- a-SiO2 (4.1 OH/nm²), band of the Si-O stretch of O bonded to Hf and Si (mixed with the Si-O stretch of OH bonded to Si; motion of the slab's own bonds; one mode per cell) at the reacting site before the step O-H* + O-Hf(C5H5)(NMe2)2* → (O)2Hf(C5H5)(NMe2)* + HNMe2 (earlier: HfCp(NMe2)3 binds at O-H and loses NMe2 as HNMe2), 1.5 nm² cell: r2SCAN+rVV10 (remark: such values missed their lab check in r2SCAN+rVV10; one small patch, and a learned potential made the glass) harmonic normal-mode frequency 984 cm⁻¹, harmonic wavenumber after deuteration (H → D) 984 cm⁻¹
- bare Si(001)-2×1, band of the wag of GeH2 bonded to Ge (one mode per cell) at the reacting site after the step Ge2H6(g) → Ge2H5* + H* (at neighbouring atoms of two dimers in one row (bare Si and bare Si)), 2.4 nm² cell: r2SCAN+rVV10 (remark: the product may have lower forms) harmonic normal-mode frequency 506 cm⁻¹, harmonic wavenumber after deuteration (H → D) 359 cm⁻¹